Calculated properties

| Formula | System | experiment | Theory | Theoretical band gap [eV] |
|---|---|---|---|---|
| zinc-blende gallium mononitride | (110) facet, 4.9 Å thick | bulk GaN (zincblende, F-43m): band gap = 3.3 eV (0 K, direct) | DFT (PBEsol) | 1.3 |
| Co (cobalt metal) | (10-10) thin film, approximately 11 Å thick, with Ru on the outermost Co sites | - | DFT (PBE) | 0.0 |